Simulation summary

crystal & space group & case & method & remark & result & experimental value \\
\hline
body-centered cubic niobium(111) surface & - & slab: large & r2SCAN meta-GGA & - & adsorption energy of H by r2SCAN -0.73 eV & - \\
Bi$_2$Te$_3$ (bismuth telluride) & Pnma, No. 62 & (100)-oriented surface & r2SCAN+rVV10 & - & semilocal electron affinity 4.18 eV; semilocal ionisation energy 4.71 eV & Bi2Te3 (R-3m): electron affinity 5.2 eV, ionisation energy 5.3 eV (photoemission threshold) \\
Sc4Bi3Se & Cmmm & - & r2SCAN+rVV10 & 100% if the elements aren't told apart & share of the equilibrium shape on its main form of face 69 % & - \\
In$_4$As$_3$Te & I$\bar{4}$2m, No. 121 & - & r2SCAN+rVV10 & - & bulk modulus 46 GPa & - \\